Calculated properties

Within r2SCAN, half-Heusler SnPdTi (remark: signs depend on the cell's orientation) is found to have a SHG tensor component d14 of 29.9 pm/V. GeO (P212121) was studied in r2SCAN (remark: signs depend on the cell's orientation), where its SHG tensor component d14 equals 1.54 pm/V. Within r2SCAN, AlGaZnF6 (P312) (remark: signs depend on the cell's orientation) is found to have a SHG tensor component d22 of 0.23 pm/V. Tl2HgSiSe4 (I-42m) was studied in r2SCAN (remark: signs depend on the cell's orientation), where its SHG tensor component d14 equals -13.4 pm/V. Ga2Na2GeS6 (Fdd2) was studied in r2SCAN (remark: signs depend on the cell's orientation), where its SHG tensor component d31 equals 4.83 pm/V, its SHG tensor component d32 equals -3.25 pm/V and its SHG tensor component d33 equals 1.82 pm/V. Within r2SCAN, SnOF2 (Pca21) (remark: signs depend on the cell's orientation) is found to have a SHG tensor component d33 of 3.26 pm/V, a SHG tensor component d32 of -0.75 pm/V and a SHG tensor component d31 of 0.16 pm/V. Within r2SCAN, ZnSr2AsP (Cmc21) (remark: signs depend on the cell's orientation) is found to have a SHG tensor component d33 of -22.8 pm/V, a SHG tensor component d32 of 8.72 pm/V and a SHG tensor component d31 of -3.66 pm/V. Within r2SCAN, BaCO3 (R3m) (remark: signs depend on the cell's orientation) is found to have a SHG tensor component d22 of 3.46 pm/V, a SHG tensor component d33 of -1.15 pm/V and a SHG tensor component d31 of 0.49 pm/V.